PBEsol gives the Mn-doped Σ3 (111)[1-10] coherent twin grain boundary of fcc Ir (solute concentration per unit boundary area: 1.3 nm⁻²) (remark: the same calculation in r2SCAN missed its lab check) a segregation energy at the most favorable segregation site, referenced to the lowest-energy bulk Ir site (negative means segregation is favorable) of -0.10 eV.